Relaxed structures from a DFT study of S on Al's site at the 1/2⟨110⟩ 60° dislocation in Al (Fm-3m)

They can include metastable forms and reference structures, such as a clean host or a free molecule. Learned potentials proposed many of the starting structures, and made any amorphous part.

The defect in the dipole's cell (Al629S), relaxed in PBEsol with the first 423 atoms held:
630
Lattice="43.3893 0 -0.7098 1.2841 27.7781 0.7352 0 0 8.5178" pbc="T T T"
Al 20.826 1.059 -0.305
Al 42.283 10.453 -0.291
Al 39.009 12.646 -0.262
Al 22.583 3.271 -0.233
Al 24.313 5.518 -0.17
Al 40.767 8.048 -0.192
Al 37.442 10.248 -0.186
Al 37.671 3.33 -0.068
Al 29.294 5.449 -0.14
Al 34.268 5.519 -0.109
Al 39.254 5.678 -0.104
Al 26.018 7.792 -0.125
Al 30.944 7.769 -0.119
Al 21.109 7.94 -0.125
Al 35.867 7.873 -0.133
Al 27.684 10.086 -0.096
Al 32.569 10.109 -0.125
Al 22.811 10.21 -0.08
Al 41.154 1.187 -0.003
Al 42.734 3.523 -0.03
Al 24.48 12.485 -0.044
Al 2.209 8.272 0.344
Al 3.698 10.674 0.251
Al 0.896 5.864 0.652
Al 2.873 1.386 0.794
Al 4.491 3.717 0.83
Al 44.328 24.488 0.819
Al 8.019 1.49 0.991
Al 42.991 15.171 1.014
Al 18.273 1.177 1.109
Al 13.153 1.408 1.09
Al 9.747 3.768 1.118
Al 6.125 5.994 1.135
Al 41.42 12.756 1.096
Al 20.053 3.373 1.179
Al 14.944 3.61 1.175
Al 21.814 5.596 1.242
Al 43.195 8.152 1.166
Al 39.868 10.345 1.187
Al 26.805 5.466 1.262
Al 31.78 5.468 1.298
Al 36.758 5.592 1.316
Al 16.768 5.804 1.251
Al 41.759 5.77 1.322
Al 11.492 6.012 1.274
Al 28.48 7.762 1.299
Al 33.406 7.808 1.298
Al 23.559 7.853 1.292
Al 18.676 8.045 1.302
Al 38.322 7.954 1.264
Al 13.914 8.303 1.338
Al 25.244 10.131 1.331
Al 30.127 10.079 1.312
Al 35.008 10.167 1.269
Al 40.196 3.424 1.367
Al 9.278 8.399 1.398
Al 20.391 10.314 1.353
Al 15.6 10.571 1.396
Al 22.07 12.585 1.393
Al 17.28 12.84 1.433
Al 10.841 10.766 1.463
Al 12.485 13.056 1.479
Al 18.94 15.113 1.468
Al 14.131 15.335 1.505
Al 9.285 15.421 1.545
Al 20.624 17.385 1.509
Al 15.8 17.611 1.541
Al 2.543 26.828 1.519
Al 4.59 8.361 1.597
Al 6.091 10.733 1.584
Al 7.673 13.087 1.55
Al 4.438 15.35 1.617
Al 1.169 17.57 1.647
Al 6.042 17.709 1.586
Al 10.927 17.733 1.557
Al 2.744 19.945 1.594
Al 17.502 19.881 1.586
Al 12.593 20.028 1.586
Al 7.667 20.05 1.58
Al 19.306 22.127 1.638
Al 4.342 22.299 1.57
Al 14.298 22.302 1.631
Al 9.317 22.37 1.6
Al 5.97 24.639 1.578
Al 7.621 26.969 1.622
Al 2.851 12.971 1.67
Al 16.026 24.549 1.694
Al 10.992 24.67 1.651
Al 12.698 26.944 1.728
Al 1.298 10.569 1.763
Al 17.784 26.762 1.766
Al 1.9 3.621 2.147
Al 0.314 1.288 2.159
Al 3.465 5.945 2.217
Al 43.389 26.731 2.198
Al 5.437 1.463 2.298
Al 43.678 19.864 2.326
Al 7.12 3.751 2.441
Al 43.83 12.869 2.449
Al 20.826 1.059 2.534
Al 15.714 1.298 2.523
Al 10.59 1.477 2.476
Al 42.283 10.453 2.548
Al 22.583 3.271 2.606
Al 17.508 3.488 2.596
Al 12.357 3.721 2.583
Al 40.767 8.048 2.648
Al 39.009 12.646 2.577
Al 29.294 5.449 2.7
Al 24.312 5.518 2.669
Al 34.268 5.519 2.73
Al 19.304 5.694 2.663
Al 39.254 5.678 2.736
Al 14.176 5.92 2.684
Al 8.78 6.023 2.666
Al 26.018 7.792 2.714
Al 30.943 7.769 2.72
Al 21.109 7.94 2.714
Al 35.867 7.873 2.706
Al 16.274 8.166 2.736
Al 27.684 10.086 2.743
Al 32.569 10.109 2.714
Al 37.442 10.248 2.653
Al 41.154 1.187 2.837
Al 37.671 3.33 2.771
Al 42.734 3.523 2.809
Al 11.592 8.408 2.785
Al 22.811 10.21 2.76
Al 17.988 10.436 2.791
Al 13.221 10.698 2.846
Al 24.48 12.485 2.796
Al 19.672 12.708 2.832
Al 6.946 8.365 2.88
Al 8.466 10.761 2.934
Al 14.886 12.964 2.875
Al 10.078 13.096 2.929
Al 21.332 14.981 2.868
Al 16.541 15.235 2.907
Al 11.711 15.399 2.942
Al 18.22 17.507 2.947
Al 5.264 13.044 3.023
Al 6.861 15.402 2.995
Al 3.602 17.651 3.031
Al 8.484 17.739 2.988
Al 13.367 17.689 2.969
Al 19.935 19.776 2.998
Al 5.204 20.01 3.003
Al 15.051 19.967 3.008
Al 10.131 20.057 3.002
Al 1.852 22.226 2.984
Al 6.83 22.35 3.002
Al 11.806 22.353 3.037
Al 3.457 24.572 2.968
Al 8.481 24.676 3.034
Al 5.082 26.911 2.983
Al 3.698 10.674 3.091
Al 2.017 15.271 3.087
Al 16.796 22.224 3.058
Al 18.557 24.448 3.121
Al 13.506 24.626 3.097
Al 10.161 26.978 3.105
Al 2.209 8.272 3.184
Al 20.337 26.644 3.191
Al 15.237 26.868 3.173
Al 0.896 5.864 3.491
Al 2.873 1.386 3.633
Al 4.491 3.717 3.669
Al 44.328 24.488 3.658
Al 8.019 1.49 3.83
Al 18.273 1.177 3.948
Al 13.153 1.408 3.929
Al 41.42 12.756 3.935
Al 42.991 15.171 3.853
Al 20.053 3.373 4.018
Al 14.944 3.61 4.014
Al 9.747 3.768 3.958
Al 6.125 5.994 3.974
Al 43.195 8.152 4.005
Al 39.868 10.345 4.027
Al 26.805 5.466 4.102
Al 31.78 5.468 4.137
Al 21.814 5.596 4.082
Al 16.768 5.804 4.09
Al 11.492 6.012 4.114
Al 28.48 7.762 4.138
Al 33.406 7.808 4.137
Al 23.559 7.853 4.131
Al 18.676 8.045 4.142
Al 38.322 7.954 4.104
Al 35.008 10.167 4.108
Al 40.196 3.424 4.206
Al 36.758 5.592 4.155
Al 41.759 5.77 4.161
Al 13.914 8.303 4.177
Al 9.278 8.399 4.238
Al 25.244 10.131 4.17
Al 30.127 10.079 4.152
Al 20.391 10.314 4.192
Al 15.6 10.571 4.235
Al 22.07 12.585 4.233
Al 10.841 10.766 4.302
Al 17.28 12.84 4.272
Al 12.485 13.056 4.318
Al 18.94 15.113 4.308
Al 14.131 15.335 4.344
Al 20.624 17.385 4.349
Al 4.59 8.361 4.436
Al 6.091 10.733 4.423
Al 7.673 13.087 4.389
Al 9.285 15.421 4.384
Al 15.8 17.611 4.38
Al 6.042 17.709 4.425
Al 10.927 17.733 4.397
Al 2.744 19.945 4.433
Al 17.502 19.881 4.426
Al 12.593 20.028 4.425
Al 7.667 20.05 4.419
Al 4.342 22.299 4.409
Al 9.317 22.37 4.44
Al 5.97 24.639 4.417
Al 2.543 26.828 4.358
Al 2.851 12.971 4.509
Al 4.438 15.35 4.456
Al 1.169 17.57 4.487
Al 19.306 22.127 4.477
Al 14.298 22.302 4.47
Al 16.026 24.549 4.533
Al 10.992 24.67 4.49
Al 7.621 26.969 4.461
Al 1.298 10.569 4.602
Al 17.784 26.762 4.605
Al 12.698 26.944 4.567
Al 0.314 1.288 4.998
Al 1.9 3.621 4.986
Al 43.389 26.731 5.037
Al 5.437 1.463 5.137
Al 3.465 5.945 5.056
Al 43.678 19.864 5.165
Al 10.59 1.477 5.316
Al 7.12 3.751 5.281
Al 43.83 12.869 5.289
Al 20.826 1.059 5.374
Al 15.714 1.298 5.362
Al 22.583 3.271 5.445
Al 17.508 3.488 5.436
Al 12.357 3.721 5.422
Al 42.283 10.453 5.387
Al 39.009 12.646 5.417
Al 29.294 5.449 5.539
Al 24.312 5.518 5.508
Al 19.304 5.694 5.502
Al 14.176 5.92 5.523
Al 8.78 6.023 5.506
Al 35.867 7.873 5.545
Al 40.767 8.048 5.487
Al 37.442 10.248 5.493
Al 37.671 3.33 5.61
Al 42.734 3.523 5.648
Al 34.268 5.519 5.57
Al 39.254 5.678 5.575
Al 26.018 7.792 5.553
Al 30.944 7.769 5.56
Al 21.109 7.94 5.553
Al 16.274 8.166 5.576
Al 11.592 8.408 5.624
Al 27.684 10.086 5.582
Al 32.569 10.109 5.554
Al 22.811 10.21 5.599
Al 17.988 10.436 5.63
Al 24.48 12.485 5.635
Al 41.154 1.187 5.676
Al 6.946 8.365 5.72
Al 13.221 10.698 5.685
Al 19.672 12.708 5.671
Al 14.886 12.964 5.714
Al 21.332 14.981 5.707
Al 16.541 15.235 5.746
Al 8.466 10.761 5.773
Al 10.078 13.096 5.768
Al 6.861 15.402 5.835
Al 11.711 15.399 5.781
Al 18.22 17.507 5.787
Al 8.484 17.739 5.827
Al 13.367 17.689 5.809
Al 19.935 19.776 5.837
Al 5.204 20.01 5.842
Al 15.051 19.967 5.847
Al 10.131 20.057 5.841
Al 1.852 22.226 5.823
Al 6.83 22.35 5.841
Al 3.457 24.572 5.807
Al 5.082 26.911 5.823
Al 3.698 10.674 5.93
Al 5.264 13.044 5.863
Al 2.017 15.271 5.926
Al 3.602 17.651 5.871
Al 16.796 22.224 5.897
Al 11.806 22.353 5.877
Al 13.506 24.626 5.936
Al 8.481 24.676 5.873
Al 10.161 26.978 5.945
Al 2.209 8.272 6.023
Al 18.557 24.448 5.96
Al 20.337 26.644 6.031
Al 15.237 26.868 6.012
Al 0.896 5.864 6.33
Al 2.873 1.386 6.472
Al 4.491 3.717 6.508
Al 44.328 24.488 6.497
Al 8.019 1.49 6.669
Al 42.991 15.171 6.692
Al 18.273 1.177 6.787
Al 13.153 1.408 6.769
Al 9.747 3.768 6.797
Al 6.125 5.994 6.814
Al 43.195 8.152 6.845
Al 41.42 12.756 6.775
Al 20.053 3.373 6.858
Al 14.944 3.61 6.853
Al 26.805 5.466 6.941
Al 21.814 5.596 6.921
Al 16.768 5.804 6.929
Al 38.322 7.954 6.943
Al 35.008 10.167 6.948
Al 39.868 10.345 6.866
Al 40.196 3.424 7.046
Al 31.78 5.468 6.976
Al 36.758 5.592 6.995
Al 41.759 5.77 7
Al 11.493 6.012 6.953
Al 28.48 7.762 6.977
Al 33.406 7.808 6.976
Al 23.559 7.853 6.971
Al 18.676 8.045 6.981
Al 13.914 8.303 7.016
Al 25.244 10.131 7.01
Al 30.127 10.079 6.991
Al 20.391 10.314 7.032
Al 9.278 8.399 7.077
Al 15.6 10.571 7.074
Al 10.841 10.766 7.142
Al 22.07 12.585 7.072
Al 17.28 12.84 7.112
Al 18.94 15.113 7.147
Al 7.673 13.087 7.228
Al 12.485 13.056 7.157
Al 14.131 15.335 7.183
Al 9.285 15.421 7.223
Al 20.624 17.385 7.188
Al 15.8 17.611 7.219
Al 10.927 17.733 7.236
Al 4.342 22.299 7.248
Al 2.543 26.828 7.197
Al 4.59 8.361 7.275
Al 6.091 10.733 7.262
Al 2.851 12.971 7.348
Al 4.438 15.35 7.295
Al 1.169 17.57 7.326
Al 6.042 17.709 7.265
Al 2.744 19.945 7.273
Al 17.502 19.881 7.265
Al 12.593 20.028 7.264
Al 7.667 20.05 7.258
Al 19.306 22.127 7.316
Al 14.298 22.302 7.31
Al 9.317 22.37 7.279
Al 5.97 24.639 7.256
Al 10.992 24.67 7.33
Al 7.621 26.969 7.301
Al 1.298 10.569 7.442
Al 16.026 24.549 7.372
Al 17.784 26.762 7.445
Al 12.698 26.944 7.406
Al 0.314 1.288 7.838
Al 1.9 3.621 7.826
Al 3.465 5.945 7.895
Al 43.389 26.731 7.876
Al 5.437 1.463 7.977
Al 43.678 19.864 8.005
Al 7.12 3.751 8.12
Al 43.83 12.869 8.128
Al 15.714 1.298 8.202
Al 10.59 1.477 8.155
Al 17.508 3.488 8.275
Al 12.357 3.721 8.262
Al 19.304 5.694 8.341
Al 8.78 6.023 8.345
Al 14.176 5.92 8.362
Al 16.274 8.166 8.415
Al 11.592 8.408 8.464
Al 17.988 10.436 8.47
Al 13.221 10.698 8.524
Al 19.672 12.708 8.511
Al 21.332 14.981 8.546
Al 6.946 8.365 8.559
Al 8.466 10.761 8.613
Al 14.886 12.964 8.553
Al 10.078 13.096 8.607
Al 16.541 15.235 8.586
Al 11.711 15.399 8.621
Al 18.22 17.507 8.626
Al 13.367 17.689 8.648
Al 3.457 24.572 8.647
Al 5.264 13.044 8.702
Al 6.861 15.402 8.674
Al 3.602 17.651 8.71
Al 8.484 17.739 8.667
Al 19.935 19.776 8.677
Al 5.204 20.01 8.681
Al 15.051 19.967 8.687
Al 10.131 20.057 8.68
Al 1.852 22.226 8.663
Al 16.796 22.224 8.737
Al 6.83 22.35 8.681
Al 11.806 22.353 8.716
Al 8.481 24.676 8.713
Al 5.082 26.911 8.662
Al 2.017 15.271 8.766
Al 18.557 24.448 8.8
Al 13.506 24.626 8.776
Al 10.161 26.978 8.784
Al 20.337 26.644 8.87
Al 15.237 26.868 8.852
Al 25.917 0.871 -0.265
Al 27.621 3.144 -0.181
Al 34.179 12.461 -0.163
Al 30.984 0.853 -0.136
Al 32.637 3.179 -0.106
Al 29.324 12.388 -0.088
Al 30.944 14.706 -0.104
Al 36.066 0.992 -0.046
Al 26.126 14.765 -0.024
Al 26.916 21.802 0.166
Al 28.839 24.038 0.302
Al 23.647 24.225 0.277
Al 25.454 26.422 0.369
Al 30.585 26.325 0.517
Al 34.118 24.071 0.704
Al 35.72 26.419 0.701
Al 39.283 24.304 0.802
Al 40.85 26.636 0.762
Al 41.235 19.768 0.943
Al 37.76 21.956 0.862
Al 42.753 22.139 0.861
Al 39.716 17.367 1.038
Al 23.375 0.954 1.127
Al 38.174 14.951 1.134
Al 36.403 19.554 1.076
Al 28.45 0.836 1.213
Al 25.107 3.193 1.206
Al 36.597 12.547 1.21
Al 34.922 17.141 1.182
Al 33.53 0.909 1.336
Al 30.128 3.143 1.278
Al 35.151 3.248 1.338
Al 31.753 12.408 1.299
Al 33.358 14.752 1.263
Al 30.153 17.012 1.343
Al 31.692 19.392 1.343
Al 38.612 1.09 1.398
Al 26.899 12.416 1.354
Al 28.533 14.709 1.361
Al 23.725 14.86 1.423
Al 25.395 17.134 1.448
S 31.828 21.847 1.354
Al 27.048 19.415 1.499
Al 22.346 19.658 1.561
Al 29.422 21.725 1.591
Al 24.352 21.913 1.612
Al 26.222 24.118 1.713
Al 21.096 24.338 1.704
Al 28.02 26.333 1.832
Al 22.892 26.531 1.775
Al 31.475 24.131 1.979
Al 33.178 26.364 2.045
Al 35.236 21.855 2.235
Al 36.738 24.209 2.196
Al 41.81 24.396 2.232
Al 38.299 26.538 2.158
Al 40.259 22.05 2.29
Al 42.133 17.472 2.402
Al 38.807 19.668 2.416
Al 40.58 15.062 2.493
Al 37.316 17.253 2.525
Al 25.916 0.874 2.576
Al 35.765 14.849 2.62
Al 34.034 19.414 2.635
Al 30.992 0.85 2.704
Al 27.619 3.146 2.66
Al 32.639 3.179 2.732
Al 29.325 12.39 2.75
Al 34.179 12.463 2.678
Al 30.944 14.705 2.736
Al 32.527 17.04 2.689
Al 36.067 0.995 2.795
Al 26.125 14.763 2.815
Al 27.772 17.039 2.821
Al 23.014 17.255 2.901
Al 29.362 19.344 2.872
Al 24.714 19.529 2.953
Al 26.903 21.802 3.037
Al 21.819 22.019 3.051
Al 23.644 24.224 3.122
Al 28.83 24.012 3.157
Al 25.455 26.417 3.211
Al 30.586 26.325 3.38
Al 34.154 24.11 3.536
Al 35.742 26.44 3.539
Al 32.724 21.755 3.611
Al 39.276 24.3 3.641
Al 40.849 26.634 3.6
Al 37.745 21.959 3.702
Al 42.753 22.139 3.7
Al 41.234 19.769 3.783
Al 39.718 17.367 3.88
Al 36.402 19.558 3.923
Al 23.373 0.957 3.966
Al 25.108 3.194 4.045
Al 36.597 12.549 4.049
Al 38.173 14.952 3.975
Al 34.916 17.144 4.032
Al 28.45 0.835 4.057
Al 30.128 3.142 4.117
Al 31.754 12.406 4.139
Al 33.357 14.76 4.102
Al 33.524 0.908 4.175
Al 38.613 1.09 4.237
Al 35.149 3.246 4.177
Al 26.899 12.417 4.194
Al 28.532 14.706 4.2
Al 30.145 17.008 4.194
Al 31.654 19.366 4.205
Al 23.725 14.86 4.263
Al 25.392 17.128 4.285
Al 27.042 19.406 4.336
Al 22.343 19.656 4.398
Al 29.823 21.745 4.424
Al 24.37 21.909 4.462
Al 21.095 24.339 4.543
Al 26.229 24.104 4.561
Al 22.891 26.532 4.615
Al 28.02 26.332 4.671
Al 31.531 23.987 4.794
Al 33.173 26.342 4.887
Al 36.732 24.213 5.03
Al 38.31 26.54 4.999
Al 35.246 21.87 5.108
Al 40.258 22.049 5.127
Al 41.808 24.396 5.071
Al 42.134 17.472 5.242
Al 40.581 15.061 5.331
Al 38.804 19.671 5.259
Al 25.915 0.873 5.414
Al 37.311 17.257 5.367
Al 30.987 0.84 5.54
Al 27.619 3.149 5.498
Al 34.179 12.461 5.517
Al 35.766 14.852 5.461
Al 32.532 17.058 5.532
Al 34.013 19.455 5.471
Al 36.068 0.994 5.634
Al 32.637 3.177 5.573
Al 29.325 12.388 5.59
Al 30.946 14.705 5.578
Al 26.125 14.762 5.654
Al 27.767 17.037 5.666
Al 23.013 17.252 5.741
Al 29.333 19.38 5.708
Al 24.708 19.524 5.792
Al 27.096 21.805 5.856
Al 21.814 22.019 5.888
Al 28.86 24.025 5.979
Al 23.65 24.223 5.958
Al 25.449 26.423 6.048
Al 30.606 26.289 6.198
Al 34.158 24.115 6.394
Al 35.748 26.444 6.378
Al 40.85 26.634 6.441
Al 32.689 21.797 6.481
Al 37.748 21.961 6.545
Al 42.753 22.14 6.539
Al 39.278 24.301 6.482
Al 41.235 19.769 6.621
Al 39.719 17.366 6.717
Al 23.374 0.957 6.806
Al 38.175 14.951 6.812
Al 36.395 19.562 6.765
Al 28.453 0.832 6.89
Al 25.106 3.193 6.886
Al 36.595 12.546 6.889
Al 33.359 14.761 6.941
Al 34.912 17.166 6.87
Al 33.526 0.905 7.018
Al 30.128 3.142 6.956
Al 35.151 3.247 7.018
Al 26.899 12.416 7.034
Al 31.755 12.407 6.978
Al 28.532 14.705 7.04
Al 30.144 17.016 7.028
Al 31.655 19.375 7.031
Al 38.611 1.09 7.077
Al 23.725 14.86 7.102
Al 25.39 17.128 7.128
Al 27.035 19.409 7.179
Al 22.343 19.656 7.24
Al 29.851 21.769 7.245
Al 24.373 21.909 7.281
Al 26.237 24.111 7.382
Al 21.095 24.339 7.382
Al 28.027 26.336 7.501
Al 22.892 26.532 7.453
Al 31.504 24.05 7.628
Al 33.176 26.355 7.73
Al 38.301 26.539 7.843
Al 35.224 21.884 7.943
Al 36.735 24.214 7.875
Al 41.81 24.396 7.91
Al 40.262 22.048 7.966
Al 42.133 17.473 8.081
Al 38.805 19.668 8.092
Al 40.581 15.062 8.171
Al 37.317 17.254 8.2
Al 35.765 14.847 8.295
Al 34.002 19.494 8.323
Al 32.534 17.045 8.37
Al 27.772 17.042 8.506
Al 29.357 19.379 8.532
Al 23.014 17.255 8.581
Al 24.712 19.53 8.633
Al 21.819 22.02 8.724
